r²SCAN+rVV10 run on a 4-atom Sn cluster on bare CoSi2(111), ending in a Si-Co-Si trilayer, lowest heaped or upright form finished: shortest Sn-Sn distance within the cluster = 2.89 Å, shortest distance to a surface Co atom = 2.57 Å, net Bader charge on the cluster = 0.89 e, net Hirshfeld spin moment on the cluster = 0.0 μB, adhesion energy against the free cluster frozen in this shape (positive if bound) = 8.00 eV
r²SCAN+rVV10 run on Sn_3 cluster on a 1T-HfS2 monolayer, energetically preferred flat adsorption geometry finished: shortest Sn-Sn distance within the cluster = 2.97 Å, shortest distance to a surface S atom = 2.57 Å, net Bader charge on the cluster = 1.41 e, net Hirshfeld spin moment on the cluster = 0.0 μB, adhesion energy against the free cluster frozen in this shape (positive if bound) = 2.43 eV
r²SCAN+rVV10 run on Sn_4 on clean W-terminated WC(0001), most stable structure that is 3D or stands on the surface finished: shortest Sn-Sn distance within the cluster = 2.89 Å, shortest distance to a surface W atom = 2.65 Å, net Bader charge on the cluster = -0.24 e, net Hirshfeld spin moment on the cluster = 0.0 μB, adhesion energy against the free cluster frozen in this shape (positive if bound) = 9.06 eV
r²SCAN+rVV10 run on Sn_4 on the Ru(0001) surface with θ_H = 1 ML in fcc hollows, most stable structure that is 3D or stands on the surface (remark: the heaped form may be barely stable, or a saddle) finished: shortest Sn-Sn distance within the cluster = 2.92 Å, shortest distance to a surface H atom = 2.20 Å, net Bader charge on the cluster = 1.39 e, net Hirshfeld spin moment on the cluster = 0.0 μB, adhesion energy against the free cluster frozen in this shape (positive if bound) = 4.86 eV